compound & symmetry & theory & density of states N(E) averaged over approximately E$_F$ ± 0.2 eV [states/eV per atom] \\
\hline
GaAu & P4/nmm, tetragonal & DFT (PBE) & 0.300 \\